Calculated properties

Compound & Symmetry & System & Functional & Remark & Result \\
\hline
tetragonal Nb₃Si₂ & P4/mbm & substitutional titanium impurity at the niobium site (6-fold site), 1 in every 18 substituted & HSE12s & - & N(E) within ~0.4 eV of E_F 0.434 states/eV per atom \\
Ta2MoCo8Ni & P3m1 & neutral Co vacancy (next to 6 Co, 2 Mo, 1 Ni and 3 Ta), 36-atom cell & HSE03 & doubtful: the cells may be in different spin or electronic states, so their differences needn't come from the stated change & N(E) within ~0.4 eV of E_F 0.542 states/eV per atom; spin polarisation near the Fermi level 0.68 %; total magnetic moment per cell 38.28 μB \\
tetragonal CaCu₄Si₃ & P4/mmm & neutral vacancy on the calcium sublattice, supercell size: 32 atoms & DFT-HSE06 & - & N(E) within ~0.4 eV of E_F 0.326 states/eV per atom \\
tetragonal CoPtNi₂Al₄ & I4/mmm & substitutional tin impurity at the aluminum site, 1 in every 16 substituted & MGGAC & - & N(E) within ~0.4 eV of E_F 0.311 states/eV per atom; spin polarisation near the Fermi level -7.78 %; total magnetic moment per cell 7.145 μB; largest atomic spin magnetic moment 1.482 μB \\
Cu7Ag & P-6m2 & - & DFT-r2SCAN & - & N(E) within ~0.4 eV of E_F 0.323 states/eV per atom; mixing enthalpy (reference states: Ag and Cu, both in space group P63/mmc) 62.59 meV atom⁻¹ \\
rhombohedral Hf₂Zr₂WC₅ & R3m & - & HISS & - & N(E) within ~0.4 eV of E_F 0.147 states/eV per atom \\
trigonal Ag₂Cu & P3m1 & substitutional lithium impurity at the silver site (site 6 of 6), 1 in every 24 substituted & DFT-HSE06 & - & N(E) within ~0.4 eV of E_F 0.230 states/eV per atom \\
VPd2Zn & P4/mmm & - & DFT-r2SCAN & - & N(E) within ~0.4 eV of E_F 0.648 states/eV per atom \\